Simulation summary

When trigonal In₃GaAl₂N₆ [P3m1] is calculated with PBEsol (remark: doubtful: the gap is so narrow that the bands may be inverted), the directional harmonic mean hole mass ⟨1/m_h*⟩⁻¹ is 0.280 m0. When monoclinic La₅N₄As [C2/m] is calculated with PBEsol, the ρ_calc is 6.731 g/cc, the average nearest-neighbor distance is 2.565 Å, the unit-cell parameter a is 12.49 Å, the b is 3.755 Å, the lattice parameter c is 9.871 Å and the angle between the a and c axes of the conventional cell is 118.4 °. When GaVO4 [Cmmm] is calculated with MACE-MPA-0+D3(BJ) (machine-learned potential), the bulk elastic modulus is 190 GPa. When monoclinic Ta₂NbVO₁₀ [Pm] (+3% strain along [100], no Poisson relaxation) is calculated with PBE, the strain energy E_s is 6.114 meV per atom and the axial stress under uniaxial loading (tensile positive) is 4.572 GPa.